r2SCAN run on palladium bismuth selenide Pd5BiSe2 (#139) finished: volume = 19.8 Å³/atom
r2SCAN run on Sc-Nb-Al compound ScNb2Al4 (#139), (103) surface finished: surface energy = 2.01 J/m2
r2SCAN run on Sr3Er2O5Br2(001) slab (#139) (remark: 4f levels left out) finished: semilocal ionisation energy = 6.49 eV, semilocal electron affinity = 2.43 eV
r2SCAN run on bismuth gold oxide BiAuO2 (#15) finished: electronic permittivity = 6.44, lowest optical vibration at Γ = 48 cm⁻¹, highest vibration at Γ, with the longitudinal shift = 636 cm⁻¹
the study of doping limits (r²SCAN+rVV10, against HSE06's band edges) run on CdSb4Se7 (#12) finished: n-type doping limit below the conduction-band bottom = 0.31 eV
r2SCAN run on Fe-Co compound Fe3Co4 (#139), (110) surface finished: adsorption energy of H by r2SCAN = -0.68 eV, adsorption energy of CH3 by r2SCAN = 0.23 eV, adsorption energy of H less that of CH3 by r2SCAN = -0.91 eV
r²SCAN+U run on europium molybdenum oxide EuMoO4 (#88), (213) surface finished: surface energy = 0.74 J/m2
PBEsol run on W-Pd compound WPd7 (#139), (116) surface finished: work function = 5.03 eV